Simulation summary

formula & symmetry & system & theory & remark & result \\
\hline
PtNi$_{4}$ & I4/m & - & vdW-DF-C09 & - & density of states within about 0.4 eV of the Fermi level 1.531 states/eV per atom; spin polarisation near the Fermi level -54.23 %; largest spin moment on one atom 0.639 μB \\
(010) zinc tungsten oxide surface & P2$_{1}$/c & d$_{slab}$ = 7.0 Å & r²SCAN & doubtful: the cells may differ in a second way, such as a distortion that only some of them made, so their differences needn't come from the stated change & calculated band gap 2.44 eV \\
Nb$_{2}$MoSe$_{6}$ & P$\bar{1}$ & neutral interstitial Nb, 36-atom supercell, referenced to the pure elements & r²SCAN & doubtful: it includes the strain energy of another functional's geometry & formation energy 0.11 eV \\
TiCoSi4 & R-3m & (11-20) surface, 7.2 Å film & SCAN+rVV10 & doubtful: it includes the strain energy of another functional's geometry & surface energy 2.08 J/m² \\